Calculated properties

We ran r2SCAN meta-GGA on a nearest-neighbor Vac$_\text{Ga}$–Te$_\text{P}$ pair in gallium phosphide (GaP) (ground-state configuration in each charge state) (remark: not checked against measurements) and found that its (−1/−2) charge transition level above the VBM is 0.64 eV, its pressure coefficient of the (-1/-2) charge transition level with respect to the valence band edge is -9 meV/GPa and its pressure coefficient of E$_{C}$ − ε(-1/-2) is -10 meV/GPa.